Computed values

HSE06 on r²SCAN geometries predicts that an H atom (neighbours Zn at 1.93 Å (which has 3 O), In at 1.97 Å (5 O), In at 2.04 Å (5 O); nearest O at 2.60 and 2.76 Å) at an O vacancy holding one H (charge +1; as H on metal; the missing O was bonded to 3 In and 1 Zn; nearest metals Zn at 2.0 Å, In at 2.1 Å, In at 2.2 Å, In at 2.8 Å and In at 3.5 Å) in a-In-Zn-O (cation ratio In:Zn = 2:1) (remark: such values missed their lab check, which had only other elements; a learned potential made the glass) has a C_Q(²H) of -0.036 MHz and a η_Q of 0.83.